First-principles data

[the RPA on formation and cohesion (on r2SCAN's orbitals)] Ba2In2O5 (space group Ima2): E_coh (RPA) = 4.66 eV atom⁻¹
[r2SCAN] Ni7Ge4 (space group Imm2), (031) surface, no spin: γ_surf = 1.5 J/m²